Calculated properties

| crystal | space group | method | total magnetic moment per atom [Bohr magnetons per atom] |
|---|---|---|---|
| L-SbOF | - | r2SCAN+D3 | 0.00 |
| Ba3H2I3F | P4/nmm | r2SCAN+rVV10 | 0.00 |
| Li6MoN4 | P42/nmc | HSE06 | 0.00 |
| CsInBr2 | P4/mmm | vdW-DF-cx | 0.00 |
| AgTaF6 | R-3 | r²SCAN | 0.00 |
| KHg(CN)2I | Cmcm | r2SCAN+rVV10 | 0.00 |
| Li6SrCa2O6 | R-3 | r²SCAN | 0.00 |
| BaSb2O6 | P-31m | HSE06 | 0.00 |
| Cr2Se2S | C2/m | r²SCAN | 0.00 |
| ordered LiSb0.5As0.5 | P21/c | r²SCAN | 0.00 |
| MgPtGe | F-43m | r²SCAN | 0.00 |
| Cs2KSb | F-43m | r2SCAN+rVV10 | 0.00 |
| TeSe | P1 | r2SCAN+rVV10 | 0.00 |
| LiZn2Al | P-3m1 | r²SCAN | 0.00 |
| K2LiAlP2 | Ibam | r2SCAN+rVV10 | 0.00 |
| SrCa2Rh | Cmcm | r²SCAN | 0.00 |
| ordered Ga0.5Al0.5 | Cmc21 | r²SCAN | 0.00 |
| SrRhGeH | P4/nmm | r²SCAN | 0.00 |
| NaCaBi | P63/mmc | r2SCAN+rVV10 | 0.00 |
| LuNiAl4 | Cmcm | r²SCAN | 0.00 |
| ordered Rb0.5Na0.5PO3 | P1 | r2SCAN+rVV10 | 0.00 |
| BaSi5 | Imma | r2SCAN+rVV10 | 0.00 |
| Pd2IrTe6 | P-31m | r2SCAN+rVV10 | 0.00 |
| Cs3Sc3Hf2S10 | Cm | r2SCAN+rVV10 | 0.00 |
| NiAs-type AlAs | P63/mmc | r²SCAN | 0.00 |
| CaTi5Pd2 | P4/mmm | r²SCAN | 0.00 |
| MgAl2As2 | R-3m | HSE06 | 0.00 |
| SnSiTe5 | I-4 | r²SCAN | 0.00 |
| Li3SbS4 | Pmn21 | r²SCAN | 0.00 |
| Pt2TlSb | P-6m2 | r²SCAN | 0.00 |
| HfZrN | P3m1 | PBE | 0.00 |
| orthorhombic KNbO3 | - | r²SCAN | 0.00 |